Q: What does ωB97X-D3(BJ) give for gaseous Ga(C5Me5)Me⁺ (singlet, cation of: methyl(pentamethylcyclopentadienyl)gallium)?
A: The min. Ga-C distance (centre to ligand) is 1.925 angstrom, the max. central atom-ligand distance d(Ga-C) is 2.150 angstrom and the C-Ga-C5Me5 angle is 180 degrees.

Task: estimate the ωB97X-D3(BJ) result for gaseous GaMe2Ph⁻ (doublet, anion of: dimethyl(phenyl)gallium).
Answer: min. Ga-C distance (centre to ligand) 2.025 angstrom, max. central atom-ligand distance d(Ga-C) 2.030 angstrom, narrowest C–Ga–C angle 109 ° and largest ∠C–Ga–C 112 °

Q: What does ωB97X-D3(BJ) give for gaseous Ga(allyl)2⁺ (singlet, cation of: bis(allyl)gallium)?
A: The min. Ga-C distance (centre to ligand) is 1.919 angstrom, the max. central atom-ligand distance d(Ga-C) is 2.743 angstrom and the allyl-Ga-allyl angle is 120 degrees.

Task: estimate the ωB97X-D3(BJ) result for gaseous GaMe2(dmp)⁺ (doublet, cation of: (3-dimethylaminopropyl)dimethylgallium).
Answer: min. Ga-C distance (centre to ligand) 1.946 angstrom, max. central atom-ligand distance d(Ga-C) 2.423 angstrom, gallium–nitrogen distance 2.076 angstrom, narrowest C–Ga–C angle 100 °, largest ∠C–Ga–C 137 ° and narrowest C–Ga–N angle 84 °

Task: estimate the ωB97X-D3(BJ) result for gaseous GaMe2(CH2Ph)⁺ (doublet, cation of: (benzyl)dimethylgallium).
Answer: min. Ga-C distance (centre to ligand) 1.932 angstrom, max. central atom-ligand distance d(Ga-C) 2.257 angstrom, narrowest C–Ga–C angle 107 ° and largest ∠C–Ga–C 145 °

Task: estimate the ωB97X-D3(BJ) result for gaseous GaMe2(OMe)⁻ (doublet, anion of: methoxodimethylgallium) (remark: the ion is at best metastable).
Answer: min. Ga-C distance (centre to ligand) 2.022 angstrom, max. central atom-ligand distance d(Ga-C) 2.035 angstrom, gallium–oxygen distance 1.895 angstrom, θ(C–Ga–C) 114 °, narrowest C–Ga–O angle 104 ° and θ_max(C–Ga–O) 108 °

Q: What does ωB97X-D3(BJ) give for gaseous GaMe2(CH2tBu)⁺ (doublet, cation of: dimethyl(neopentyl)gallium)?
A: The min. Ga-C distance (centre to ligand) is 1.930 angstrom, the max. central atom-ligand distance d(Ga-C) is 2.282 angstrom, the narrowest C–Ga–C angle is 104 ° and the largest ∠C–Ga–C is 149 °.

Q: What does PBE0-D3(BJ) give for gaseous Ga(allyl)Cl2?
A: The minimum Ga-C distance from the central atom to a ligand is 1.953 angstrom, the longest Ga-C bond length, centre to ligand is 3.715 angstrom, the Ga-L bond length (L bound through Cl) is 2.131 angstrom, the central Ga atomic charge from intrinsic atomic orbitals is 0.86 e and the Bader charge of the central Ga atom is 1.48 e.